DFT results

With r²SCAN, we obtain for the (100) surface of NaCdSb (space group Pbca) a surface energy γ of 0.4 J/m^2.
With r2SCAN+U, we obtain for Mg2CrTa2O8 (space group P-1) a compression modulus of 128 GPa.
With r²SCAN, we obtain for Al2WN3 (space group I4/mmm) a compression modulus of 281 GPa.
With r2SCANh, we obtain for Zn2Ti3O8 (space group R32) a formation enthalpy of -2.8 eV atom⁻¹.
Calculations on PaCuC2 (space group P4/nmm) with r²SCAN yield a magnetization M of 0.0 μB/atom.
Calculations on CaV2O6 (calcium metavanadate) (space group C2/m) with r2SCAN+U yield an εs of 11. Experiment gives it a static permittivity of 10.2 (monoclinic, ceramic, microwave frequency, 95.5% dense).
With r²SCAN, we obtain for cubic perovskite BaMoO3 (space group Pm-3m) a transparency bandwidth above the lowest plasmon energy of 1.29 eV, a CIELAB chroma of 72, a L* value of 75, an a* (+ red, − green) of -2, a b* of 72 and a minimum plasma energy over polarizations of 1.80 eV.
Calculations on Hg2PoSe (space group I-42d) with r2SCAN+rVV10 yield a formation enthalpy of -0.1 eV atom⁻¹.
Calculations on Pt2Sn5 (space group R-3m) with r²SCAN yield a volume per atom of 24 A^3/atom.
With r2SCAN's bands fitted to HSE06's (with spin-orbit coupling), we obtain for ordered AgIn0.5Ga0.5Te1.5Se0.5 (space group P1) (temperature: 900, bands: hse06, carriers: holes, doping: 19) a HSE06 band gap of the underlying bands, including spin–orbit coupling of 0.89 eV.
With r2SCAN, harmonic, we obtain for Pd2CuGa (space group I4/mmm) a minimum optical phonon frequency at q = 0 (r2SCAN, imaginary given as negative) of 114 1/cm, a r2SCAN frequency of the highest-lying Γ phonon before the LO-TO correction of 217 1/cm, a r2SCAN frequency of the softest cell-doubling mode (imaginary shown as negative) of -29 1/cm, a phonon ω_min (r2SCAN, negative if imaginary, else 0) of -29 1/cm and a highest phonon frequency calculated with r2SCAN of 237 1/cm.
Calculations on the (10-14) facet of Mo3C2 (space group R-3c) with r²SCAN yield a surface energy γ of 2.7 J/m^2.
With Boltzmann equation in PET-MAD, on a structure that the potential relaxed and DFT didn't, we obtain for Sc8PdPt7Bi4Sb4 (space group F-43m) (temperature: 300, grain: 50) a 4ph share of the total scattering rate of heat-carrying phonons at 300 K (phonon BTE with an ML potential) of 6.7 %, a cutoff MFP giving half of the total lattice thermal conductivity at 300 K by the BTE with a machine-learned force field of 156.7 nm, a lattice thermal conductivity κa at 300 K (Boltzmann transport, ML potential) of 6.63 W/m-K, a κ_lat along the b axis at 300 K from the phonon Boltzmann equation with a machine-learned potential of 6.63 W/m-K, a phonon thermal conductivity along the c axis at 300 K from the BTE with an ML potential of 6.63 W/m-K and an orientationally averaged lattice thermal conductivity κ_lat with grain-boundary scattering (d = 50 nm, T = 300 K, ML potential, BTE) of 2.11 W/m-K.
Calculations on BiTa2O6 (space group P4/mmm) with GGA-PBEsol yield a calculated energy gap of 0.0 eV.
With BSE on r2SCAN, we obtain for S (sulphur) (space group R-3) a S K-edge linear dichroism of 0.43 Mb and a BSE core-exciton binding energy of the first S K-edge peak of 1.9 eV.
Calculations on the (13-2) facet of ZnSc8Ti9N18 (space group C2/m) with r²SCAN yield a surface energy γ of 1.4 J/m^2.
Calculations on BaSnSb2 (space group I-42d) with r2SCAN+rVV10 yield a magnetization M of 0.0 μB/atom.
Calculations on Mg2Cu3Ge (space group R-3m) with r²SCAN yield a mass per unit volume of 5.94 g/cm³, a formation energy with respect to competing phases of 33 meV atom⁻¹, a cohesion energy of 3.34 eV atom⁻¹ and a DOS(EF) of 0.25 per eV per atom.
With r²SCAN, we obtain for the (130) facet of Ta2NbB2 (space group Cmmm) a vacuum work function of 4.5 eV.
Calculations on ScAlO3 (scandium aluminate) (space group C2/m) (temperature: 300, grain: 20) with GGA-PBEsol yield a phonon contribution to the thermal conductivity along c at 300 K (Peierls–Boltzmann equation, GGA-PBEsol) of 19.88 W/m-K.
With r²SCAN, we obtain for Li4ZnGa2 (space group Cmcm) a mass per unit volume of 3.75 g/cm³, a formation energy with respect to competing phases of 14 meV atom⁻¹, a cohesion energy of 2.24 eV atom⁻¹ and a DOS(EF) of 0.25 per eV per atom.
Calculations on YWB4 (space group Pbam) with r2SCAN+rVV10 yield a compression modulus of 232 GPa.
With r2SCAN+U, we obtain for the (100) facet of Pt2TiO6 (space group Pbcn) a surface energy γ of 1.5 J/m^2.
Calculations on Zn4H2SCl4 (space group I41/amd) with HSE yield a HSE06 lattice thermal conductivity in the a direction at 300 K from the phonon BTE of 1.38 W/m-K, a HSE06 phonon thermal conductivity in the b direction at 300 K from Boltzmann transport theory of 1.38 W/m-K, a phonon thermal conductivity along c at 300 K from Boltzmann transport calculations with the HSE06 hybrid functional of 1.33 W/m-K, a phonon mean free path at 50% cumulative lattice thermal conductivity at 300 K (BTE, HSE06) of 14.2 nm, a HSE06-BTE average κ_lat at 300 K with no isotope scattering of 1.37 W/m-K and a four-phonon scattering rate normalized to the total rate for heat-carrying phonons at 300 K (BTE at the HSE06 level) of 32.8 %.
Calculations on Al3SbTe3 (space group Pmm2) with r2SCAN+rVV10 yield a formation enthalpy of -0.4 eV atom⁻¹.
Calculations on Bi2Sb (space group I4/mmm) (start: r²SCAN) with G0W0@r2SCAN yield an excited-electron lifetime at 2 eV from one-shot GW of 13.5 fs, a mean free path for inelastic scattering of 2 eV electrons at the G0W0 level of 18.2 nm, a G0W0 hole lifetime at 2 eV of 11.2 fs, an inelastic scattering length of holes at 2 eV in the G0W0 approximation of 11.0 nm and a mean free path for inelastic scattering of 5 eV electrons at the G0W0 level of 2.2 nm.
With r²SCAN, we obtain for ScCoB2 (space group Pnma) a calculated energy gap of 0.0 eV.
With r²SCAN, we obtain for Sr4Ta3VO12 (space group Im-3m) (remark: the magnetic order is undecided) a maximum local magnetic moment of 1.78 μ_B, a magnetization of 0.09 T, a Fermi-level spin polarization magnitude of 100 % and an energy by which FM order is favored over the best competing order of 1 meV per magnetic atom.
Calculations on NaSn6As7 (space group R-3) with r²SCAN yield a mass per unit volume of 6.32 g/cm³, a formation energy with respect to competing phases of 67 meV atom⁻¹, a cohesion energy of 3.00 eV atom⁻¹ and a DOS(EF) of 0.27 per eV per atom.
Calculations on ordered Mg0.5Hg0.5In (space group P4/mmm) with r2SCAN+rVV10 yield a mass per unit volume of 8.26 g/cm³, a cohesion energy of 2.04 eV atom⁻¹ and a DOS(EF) of 0.41 per eV per atom.
With r²SCAN, we obtain for MgAgSb (space group F-43m) a formation enthalpy of -0.3 eV atom⁻¹.
Calculations on wurtzite-derived Zn2PN3 with r2SCAN+rVV10 yield a mass per unit volume of 5.44 g/cm³, a formation energy with respect to competing phases of -207 meV atom⁻¹ and a cohesion energy of 4.15 eV atom⁻¹.